formula & space group & system & theory & remark & result \\
\hline
AlN & P63mc & interstitial C at the threading edge (a-type) dislocation, Burgers vector 1/3⟨11-20⟩, line along [0001], glide plane (1-100), core structure: 4 ring, one defect per 10.0 Å of line & r²SCAN & not checked against measurements & Fermi level above the bulk VBM at which the defect at the core changes between charge states +2 and +1 1.89 eV; Fermi level above the bulk VBM at which the defect at the core changes between charge states +1 and 0 2.07 eV; Fermi level above the bulk VBM at which the defect at the core changes between charge states 0 and -1 2.29 eV; Fermi level above the bulk VBM at which the defect at the core changes between charge states -1 and -2 3.05 eV; charge transition level ε(+2/+1) in the bulk, relative to the VBM 1.46 eV; charge transition level ε(+1/0) in the bulk, relative to the VBM 2.20 eV \\
amorphous In-Zn oxide (In:Zn = 1:5) & - & Zn atom (bonded to 4 O; 2.74 Å from the defect) at interstitial H (charge +1; as a hydroxyl; nearest metals Zn at 2.4 Å, Zn at 2.4 Å, Zn at 2.5 Å, In at 2.7 Å and Zn at 2.7 Å) & r²SCAN & not checked against measurements; a learned potential made the glass; without the cell's charged background, about 0.2 eV higher per unit of positive charge; with the core hole its sign may differ & initial-state ΔBE(Zn 1s) vs. the Zn mean in the defect-free film -0.07 eV; initial-state ΔBE(Zn 1s) vs. the same atom without the defect 0.01 eV \\
W substituting for Ru at the Σ5 (210)[001] symmetric tilt grain boundary in CsCl-type RuAl & - & 2.51 solute atoms per nm² & r²SCAN & the solute changed the boundary's structure & closest W-Ru approach 2.57 Å; minimum W-W distance 2.98 Å; closest W-Al approach 2.99 Å; expansion normal to the boundary relative to the clean boundary 0.03 Å \\
HF-loaded (1.9 per nm²) GaN(0001) with 75 % F coverage relative to top-layer Ga & - & 1.05 nm² cell & r2SCAN+rVV10 & a rebuilt layer, which a real surface needn't reach; from a provisional projection; the polar slab has an unscreened field & average ICOHP per intact back bond to F or N prior to modification, for surface Ga subsequently coordinated by 1 added F -5.22 eV; post-modification mean ICOHP of intact back-bonds to F and N at surface Ga sites with 1 added F -5.08 eV \\
gaseous c-C3F6O & - & name: hexafluoropropylene oxide & G0W0@ωB97X-D3(BJ)//ωB97X-D3(BJ) & - & ionization energy of occupied level 7, counted from the highest, degenerate levels grouped 17.8 eV; ionization energy of occupied level 8, counted from the highest, degenerate levels grouped 18.5 eV; ionization energy of occupied level 9, counted from the highest, degenerate levels grouped 19.7 eV \\
α-quartz silicon(IV) oxide & P3$_{2}$21 & Al-Ga pair (AlSi–GaSi), in its lowest form at each charge & DD-r2SCAN & the pair may not be bound; not checked against measurements & lowest principal value of the elastic dipole tensor for q = -2, E$_{F}$ = E$_{VBM}$ (positive = expansive) 1.2 eV; intermediate principal value of the elastic dipole tensor (positive = expansive) for charge state -2, Fermi level at the VBM 3.0 eV; largest principal elastic dipole component, q = -2, Fermi level referenced to and set at the VBM (positive sign for lattice dilation) 6.2 eV \\
the reaction Rh(CH2CHCHCH)(Cp)* → Rh(Cp)* + CH2CHCHCH* on Rh(100) & - & - & harmonic transition-state theory on RPBE//rev-vdW-DF2 & the barrier may be too low, as DFT didn't follow the whole path & log10 k$_{b}$ (s⁻¹ per site, unit coverages) at 300 °C -0.6 \\
added Ni atom in a-In$_{2}$O$_{3}$ & - & charge -1, Fermi level at mid-gap, mean over cells' lowest sites & PBEsol on r2SCAN geometries & not checked against measurements; a learned potential made the glass; charge or spin leaves the guest in some cells & solution energy with respect to elemental bulk Ni 0.64 eV; solution energy with a gas-phase Ni atom as reference -4.82 eV \\
crystalline BAs (F-43m) containing 6.25 Si_As impurities per hundred As sites (2.3×10²¹ cm⁻³) & - & periodic array of neutral dopants, at the undoped r2SCAN lattice, no spin-orbit coupling & HSE06 on r2SCAN geometries & not checked against measurements; the Fermi level is uncertain & energy difference between the valence band edge and the Fermi level (E$_{v}$ − E$_{F}$) 0.574 eV; depth of the Fermi level below the CBM 2.244 eV \\
polar Pca2₁ Hf$_{0.5}$Zr$_{0.5}$O$_{2}$ containing Lu on 6.25% of cation sites together with compensating O-site vacancies on 1.56% of O sites & - & clamped to the polar phase's (111) plane at +2% biaxial strain, in its own lowest orientation, one quasi-random Hf15Zr15Lu2O63 cell & DFT-LDA & not checked against measurements & shortest pseudocubic lattice parameter 5.048 Å; median of the three pseudocubic lattice parameters 5.072 Å; pseudocubic long-axis length 5.239 Å \\
ZrSi$_{2}$ (zirconium disilicide) & Cmcm & Ga replacing Zr (GaZr) & PBEsol on r2SCAN geometries & not checked against measurements & heat of solution of gallium (references: bulk Ga and bulk Zr) 4.36 eV \\
gaseous SiMe3(OH) & - & name: hydroxytrimethylsilane & binary-encounter-Bethe (BEB) theory on G0W0 levels//ωB97X-D3(BJ) & this method missed its lab check & maximum total EI cross section 14.7 Å² \\
a-Si$_{3}$N$_{4}$ slab carrying 4.3 F and 4.3 NH per nm² of surface & - & etch step (*N)3SiF + H(g) → (*N)2SiF• + *NH (H• breaking the Si-N back bond, from the N side), at a site with one Si that starts bonded to F at 1.58, N at 1.73, N at 1.77 and N at 1.80 Å, whose 1.73 Å bond breaks, 1.16 nm² cell & RPBE//r2SCAN+rVV10 & not checked against measurements; one patch of a glass that a learned potential made; one site of one small amorphous model; the surface is metastable, as it has a lower form & E$_{ads}$ of the reactant (negative if bound) -0.01 eV; reaction energy at the most favourable site found (product relative to separated reactants) -0.99 eV \\
a-InGaZnO (In:Ga:Zn = 5:1:3) & - & O atom (bonded to 3 In and 1 Zn; 3.43 Å from the defect) at two interstitial H from a split H2 (charge 0; as one H on metal and a hydroxyl; the metals nearest to either H are Zn at 1.7 Å, Zn at 2.0 Å, In at 2.5 Å, In at 2.6 Å and In at 2.6 Å) & r²SCAN & not checked against measurements; a learned potential made the glass; with the core hole its sign may differ & initial-state ΔBE(O 1s) vs. the O mean in the defect-free film 0.29 eV; initial-state ΔBE(O 1s) vs. the same atom without the defect -0.01 eV \\
Ga$_{2}$O$_{3}$ (amorphous) & - & Ga atom (with a share of the trapped electrons; neighbours O at 1.90, 1.93 and 1.97 Å; nearest metal Ga at 2.50 Å; 1.87 Å from the defect) at an O vacancy holding one H (charge -1; as H on metal; the missing O was bonded to 3 Ga; nearest metals Ga at 1.7 Å, Ga at 1.9 Å, Ga at 2.1 Å, Ga at 3.1 Å and Ga at 3.3 Å) & LAK ΔSCF on r2SCAN geometries & not checked against measurements; a learned potential made the glass; metals trap two of the electrons; includes a lasting rearrangement of the glass; without the cell's charged background, about 0.2 eV higher per unit of positive charge & XPS chemical shift ΔE$_{b}$ of the Ga 2p level relative to its mean in the defect-free film -0.26 eV \\
reaction CH$_{3}$CH$_{2}$OH* → CH$_{3}$CHOH* + H* on Ru(0001) precovered with 1.3 DMPD per nm² & - & 1.59 nm² cell, dmpd: 2,4-dimethylpentadienyl & harmonic transition-state theory on optB88-vdW//rev-vdW-DF2 & the same calculation in rev-vdW-DF2 missed its lab check on clean surfaces' barriers & log₁₀ of the forward rate constant k$_{f}$ (s⁻¹) at 200 °C 5.5; log₁₀ of the forward rate constant k$_{f}$ (s⁻¹) at 300 °C 6.7; log₁₀ of the forward rate constant k$_{f}$ (s⁻¹) at 400 °C 7.5; log10 k$_{b}$ (s⁻¹ per site, unit coverages) at 300 °C 6.2 \\
Ge(110) slab with H atoms on the remaining surface sites & - & band of the bend of GeH bonded to three Ge (4 modes per cell) at the reacting site before the step SiH3* → SiH* + H2(g) (at two bonded surface atoms (Ge-SiH3 and Ge-H)), 1.4 nm² cell & r2SCAN+rVV10 & not checked against measurements & surface-normal component of the infrared intensity per cell 1.4 km/mol \\
Al$_{2}$O$_{3}$ (amorphous, bare surface) & - & surface Al atom (bonded to 3 O, and to O of the adsorbate; 0.2 Å below the adsorbate-free surface's top heavy atom) beside intact adsorbed EtOH, coverage 0.90 per nm² & r2SCAN ΔSCF on r2SCAN+rVV10 geometries & one small patch, and a learned potential made the glass; at best metastable, as a reacted form is lower & Al 2p3/2 binding energy shift relative to the substrate peak -0.51 eV; Al 2p3/2 CLS in the initial-state approximation, relative to the substrate peak -0.90 eV; ΔBE_final(Al 2p3/2) vs. substrate peak 0.39 eV \\
CoCl$_{2}$(10-14) plus one CoCl$_{2}$ unit & - & ligand transfer Cl* + H(Me2amd) → Me2amd* + HCl (Me2amd = N,N'-dimethylacetamidinate), which hands Me2amd to the added Co atom (originally bonded to 4 Cl), 1.49 nm² cell & r2SCAN+rVV10 & - & length of the newly formed N-Co bond in the product 2.08 Å \\
amorphous In-Ga oxide (In:Ga = 1:2) & - & H atom (neighbours Ga at 1.64 Å (which has 4 O), In at 1.96 Å (4 O); nearest O at 2.54 and 2.55 Å) at an O vacancy holding one H (charge +1; as H on metal; the missing O was bonded to 1 In and 2 Ga; nearest metals Ga at 1.9 Å, In at 2.2 Å, Ga at 2.3 Å, Ga at 3.1 Å and Ga at 3.7 Å) & HSE06 on r2SCAN geometries & such values missed their lab check, which had only other elements; a learned potential made the glass & ²H C_Q 0.094 MHz; η$_{Q}$ 0.01 \\
sinoite (disilicon dinitride oxide) & - & O-on-N antisite defect (ON), net spin 1 μB at charge -2 and 0 μB at charge -3 & HSE & one charge is never the lowest (negative U) & ε(2−/3−) − E$_{v}$ 5.97 eV; E$_{c}$ − ε(2−/3−) 0.63 eV \\
HF$_{2}$⁻ attack on a SiF$_{3}$-OSi(OH)$_{3}$ cluster representing SiO$_{2}$ with Si–O bond rupture in aqueous medium & - & no further explicit waters, etchant at 1 mol/L, associative path & ωB97M-V/SMD//B3LYP-D4 & this method missed its lab check; with so few waters the separated reactants lie too high, so the etchant seems too reactive & electronic energy of the post-reactive complex measured from the reactants at infinite separation -105.8 kJ/mol \\
hydroxylated hexagonal (wurtzite) ZnO(10-10) with terminal OH at 3.0, bridging OH at 3.0 and H$_{2}$O at 3.0 per nm² & - & surface O atom (bonded to Zn, and to Si of the adsorbate; accepting 2 H bonds from O; 0.1 Å above the adsorbate-free surface's top heavy atom) beside the adsorbed product of the step O-H* + SiH2(NEt2)2 → O-SiH2(NEt2)* + HNEt2, coverage 0.75 per nm² & HSE06 ΔSCF on r2SCAN+rVV10 geometries & its lab check passed, but had no case like this; the product may have lower forms & O 1s BE (vs. E$_{vac}$ of the adsorbate-free surface, one-point calibration to experiment) 535.24 eV; O 1s binding energy shift relative to the substrate peak 0.29 eV \\
anatase (titanium(IV) oxide) & - & vanadium replacing Ti, net spin 0 μB at charge +1 and 1 μB at charge 0 & r²SCAN & - & ΔQ (+1/0) 1.61 amu^½ Å; max. atomic displacement, +1/0 0.12 Å \\
aqueous conversion of [TaO(C3H2O4)(OH)3]²⁻ (distorted octahedral, singlet, ligand bound by 2 carboxyl O) to [TaO(C3H2O4)(OH)3(H2O)]²⁻ (octahedral, singlet, ligand bound by 1 carboxyl O) & - & balanced by liquid water; ligand, in any protonation state: malonate & PBE0-D3(BJ)/SMD//B3LYP-D4 with no outer waters & not checked against measurements & ΔG°(25 °C) 26.0 kJ/mol \\
transition state of the gas-phase protolysis Ti(N(CH3)2)3Cp + N2H4 → Ti(N(CH3)2)2(NH2NH)Cp + HN(CH3)2 & - & singlet path & ωB97X-D3(BJ) & - & H···N separation in the nascent bond 1.33 Å; MBO(H···N) for the bond being formed 0.40 \\
amorphous In-Ga-Zn oxide (In:Ga:Zn = 3:2:1) & - & In atom (with a share of the trapped electrons; neighbours O at 2.13, 2.20, 2.23, 2.23 and 2.42 Å; nearest metal Ga at 3.07 Å; 1.98 Å from the defect) at an O vacancy (charge 0; the missing O was bonded to 3 In and 1 Ga; nearest metals Ga at 1.6 Å, In at 2.0 Å, In at 2.6 Å, In at 2.6 Å and In at 3.6 Å) & r2SCAN ΔSCF & not checked against measurements; a learned potential made the glass & XPS chemical shift ΔE$_{b}$ of the In 3d level relative to its mean in the defect-free film -0.20 eV \\
Ta(CH$_{3}$)(NH) adsorbed on the N termination of epsilon-TaN(10-11) & - & - & r2SCAN+rVV10//rev-vdW-DF2 & the same calculation in rev-vdW-DF2 missed its lab check & ΔE$_{form}$ (ref. Ta(s), CH$_{4}$(g), NH$_{3}$(g), H$_{2}$(g)) -1.21 eV \\
α-quartz germanium(IV) oxide & - & N-Y pair (NO–YGe), charge 0, spin 1, about C1 symmetry & r2SCAN on HSE06 geometries & - & net unpaired spin on all germanium atoms combined 0.00 electrons; net unpaired spin on all nitrogen atoms combined 1.85 electrons; net unpaired spin on all oxygen atoms combined 0.16 electrons; net unpaired spin on all yttrium atoms combined -0.01 electrons \\
bare 2×2-reconstructed Si(111) containing adatoms and rest atoms, following fluorine adsorption to 15.6 × 10¹⁴ cm⁻² & - & reaction F(g) → F(surface), 1.53 nm² cell & HSE06//r2SCAN+rVV10 & r2SCAN+rVV10 missed its lab check on metals; a rebuilt layer, which a real surface needn't reach & coverage-averaged reaction energy, 0 → this coverage -5.12 eV \\
amorphous Ga-Zn-O with Ga:Zn = 1:2 & - & Zn atom (bonded to 4 O; 2.45 Å from the defect) at interstitial H (charge -1; as a hydroxyl; nearest metals Zn at 2.4 Å, Zn at 2.5 Å, Zn at 2.6 Å, Zn at 2.6 Å and Ga at 3.2 Å) & HSE06 on r2SCAN geometries & such values missed their lab check; a learned potential made the glass; metals trap two of the electrons, and in HSE06 such forms are almost never as stable as charge +1; includes a lasting rearrangement of the glass & ⁶⁷Zn quadrupole coupling C_Q (eQV_zz/h) -25.7 MHz \\
zinc-blende boron nitride & - & interstitial Cr atom ($\mathrm{Cr_{i}}$), in the lowest form on its migration path & GGA-PBEsol & not checked against measurements & relaxation volume (charge state +2, electron reservoir at the VBM) 16.7 Å^3; trace of the relaxation volume tensor for q = +2, E$_{F}$ at the CBM 17.6 Å^3 \\